Simulation summary

ZnPt3O6 [Cmmm], temperature: 300; Boltzmann equation in PBEsol; mean κ_L at 300 K (BTE, PBEsol) 23.66 W/mK; smallest eigenvalue of κ_lat (PBEsol, phonon BTE, T = 300 K) 17.88 W/mK; lattice thermal conductivity anisotropy κ_max/κ_min at 300 K (PBEsol, BTE) 1.67; phonon ⟨Γ/ω⟩ at 300 K (PBEsol, BTE) 0.98 %; relative contribution of phonon coherences to the lattice thermal conductivity at 300 K (BTE, PBEsol) 0.87 %
tetragonal Ag₂ZnGeTe₄ [I-4], temperature: 300; Boltzmann equation in PBEsol (remark: without scattering by electrons); mean κ_L at 300 K (BTE, PBEsol) 2.03 W/mK; smallest eigenvalue of κ_lat (PBEsol, phonon BTE, T = 300 K) 2.00 W/mK; lattice thermal conductivity anisotropy κ_max/κ_min at 300 K (PBEsol, BTE) 1.02
monoclinic ordered Cd₀.₅Zn₀.₅Te₀.₇₅Se₀.₂₅ [C2], temperature: 300; Boltzmann equation in PBEsol; mean κ_L at 300 K (BTE, PBEsol) 4.77 W/mK; smallest eigenvalue of κ_lat (PBEsol, phonon BTE, T = 300 K) 4.61 W/mK; lattice thermal conductivity anisotropy κ_max/κ_min at 300 K (PBEsol, BTE) 1.06; phonon ⟨Γ/ω⟩ at 300 K (PBEsol, BTE) 1.63 %; relative contribution of phonon coherences to the lattice thermal conductivity at 300 K (BTE, PBEsol) 1.70 %
HgTe [F-43m], temperature: 300; Boltzmann equation in PBEsol (remark: without scattering by electrons); mean κ_L at 300 K (BTE, PBEsol) 1.91 W/mK; smallest eigenvalue of κ_lat (PBEsol, phonon BTE, T = 300 K) 1.91 W/mK; lattice thermal conductivity anisotropy κ_max/κ_min at 300 K (PBEsol, BTE) 1.00; vs lab value: thermal conductivity 0.02 W/(cm K)
tetragonal AgZn₂InTe₄ [I-42m], temperature: 300; Boltzmann equation in PBEsol; mean κ_L at 300 K (BTE, PBEsol) 4.33 W/mK; smallest eigenvalue of κ_lat (PBEsol, phonon BTE, T = 300 K) 4.17 W/mK; lattice thermal conductivity anisotropy κ_max/κ_min at 300 K (PBEsol, BTE) 1.06; phonon ⟨Γ/ω⟩ at 300 K (PBEsol, BTE) 1.77 %; relative contribution of phonon coherences to the lattice thermal conductivity at 300 K (BTE, PBEsol) 1.96 %
orthorhombic MgHg₂Se₃ [Imm2], temperature: 300; Boltzmann equation in PBEsol (remark: without scattering by electrons); mean κ_L at 300 K (BTE, PBEsol) 0.99 W/mK; smallest eigenvalue of κ_lat (PBEsol, phonon BTE, T = 300 K) 0.78 W/mK; lattice thermal conductivity anisotropy κ_max/κ_min at 300 K (PBEsol, BTE) 1.60
tetragonal ordered CuGa₀.₅Al₀.₅Te₂ [I-4], temperature: 300; Boltzmann equation in PBEsol; mean κ_L at 300 K (BTE, PBEsol) 12.16 W/mK; smallest eigenvalue of κ_lat (PBEsol, phonon BTE, T = 300 K) 12.06 W/mK; lattice thermal conductivity anisotropy κ_max/κ_min at 300 K (PBEsol, BTE) 1.01; phonon ⟨Γ/ω⟩ at 300 K (PBEsol, BTE) 1.10 %; relative contribution of phonon coherences to the lattice thermal conductivity at 300 K (BTE, PBEsol) 1.00 %
monoclinic AgMgInTe₃ [Cm], temperature: 300; Boltzmann equation in PBEsol; mean κ_L at 300 K (BTE, PBEsol) 2.05 W/mK; smallest eigenvalue of κ_lat (PBEsol, phonon BTE, T = 300 K) 1.80 W/mK; lattice thermal conductivity anisotropy κ_max/κ_min at 300 K (PBEsol, BTE) 1.31; phonon ⟨Γ/ω⟩ at 300 K (PBEsol, BTE) 2.68 %; relative contribution of phonon coherences to the lattice thermal conductivity at 300 K (BTE, PBEsol) 2.49 %